Task: estimate the PBEsol on r2SCAN+rVV10 geometries result for perovskite SrTiO3 with 1 Pb for Sr in 8 formula units (stress-free, space group R3, pseudocubic axes a ≤ b ≤ c) (remark: not checked against measurements).
Answer: avg. Sr Born effective charge (BEC, aa component) 2.58 e, ⟨Z*bb⟩ of Sr 2.58 e, avg. Sr Born effective charge (BEC, cc component) 2.58 e, avg. Pb Born effective charge (BEC, aa component) 3.55 e, ⟨Z*bb⟩ of Pb 3.55 e and avg. Pb Born effective charge (BEC, cc component) 3.55 e

Task: estimate the PBEsol on r2SCAN+rVV10 geometries result for perovskite SrZrO3 with 1 Y for Zr and 1 F for O in 8 formula units (lowest arrangement found, stress-free, space group P1, pseudocubic axes a ≤ b ≤ c) (remark: not checked against measurements).
Answer: avg. Sr Born effective charge (BEC, aa component) 2.47 e, ⟨Z*bb⟩ of Sr 2.49 e, avg. Sr Born effective charge (BEC, cc component) 2.49 e, avg. Zr Born effective charge (BEC, aa component) 5.69 e, ⟨Z*bb⟩ of Zr 5.84 e and avg. Zr Born effective charge (BEC, cc component) 5.80 e

Task: estimate the PBEsol on r2SCAN+rVV10 geometries result for perovskite SrZrO3 with 1 Ga for Zr and 1 interstitial H in 8 formula units (lowest arrangement found, stress-free, space group P1, pseudocubic axes a ≤ b ≤ c) (remark: not checked against measurements).
Answer: avg. Sr Born effective charge (BEC, aa component) 2.52 e, ⟨Z*bb⟩ of Sr 2.50 e, avg. Sr Born effective charge (BEC, cc component) 2.48 e, avg. Zr Born effective charge (BEC, aa component) 5.84 e, ⟨Z*bb⟩ of Zr 5.85 e and avg. Zr Born effective charge (BEC, cc component) 5.75 e